Calculated properties

- C_O + H near the interface of amorphous Al2O3 on amorphous InGaZn4O7, 1.9 Å into the amorphous InGaZn4O7 from interface 1: r²SCAN (remark: one site in one model; includes a wider rearrangement of the stack; an unsure charge correction; the passivant doesn't stay bonded at the defect; not checked against measurements) passivation reaction energy (negative if exothermic) exchanging atoms with H2 molecules (Fermi level at mid-gap of amorphous InGaZn4O7) -0.67 eV